DFT results

r2SCAN+rVV10 run on bare C54-TiSi2(001), full inhibitor layer of pyridine (bound by pyridine → C5H4N* + H*), 1.57 nm² cell, 3.8 molecules per nm² (remark: the slab has a lower form) finished: work function Φ = 2.46 eV